Calculated properties

reaction AlH3(N(CH3)3)* → AlH2(N(CH3)3)* + H* on Ir(111) precovered with 3.1 acac per nm², 1.61 nm² cell, acac: acetylacetonate | r²SCAN+rVV10//rev-vdW-DF2 (remark: the same calculation in rev-vdW-DF2 missed its lab check on clean surfaces' barriers; a bond is so stretched that an adsorbate may be little more than its pieces; the layer rearranges into a higher form than its reference, and a lower one may exist; an adsorbed state may be short-lived; it may split as it lands; the layer has a lower arrangement that the search missed; the search may have missed a lower arrangement of the layer) | activation barrier from the adsorbed reactant 0.31 eV